DFT results

Formula  Symmetry  Case  Theory  Remark  Lattice relaxation energy in charge state +2, starting from the relaxed structure of charge state +1 [eV]  Huang–Rhys factor in charge state +2, starting from the geometry of charge state +1  Effective mode energy in charge state +2, one-dimensional +2/+1 configuration coordinate [meV]  Lattice relaxation energy in charge state +1, starting from the relaxed structure of charge state +2 [eV]  Huang–Rhys factor in charge state +1, starting from the geometry of charge state +2  Effective mode energy in charge state +1, one-dimensional +2/+1 configuration coordinate [meV]
monoclinic HfO₂  No. 14  Ni substituting for Hf, μ_tot(q = +2) = 2 μB, μ_tot(q = +1) = 1 μB  HISS  the same atoms are lower as another defect; such values missed their lab check  1.26  39  28  1.36  39  30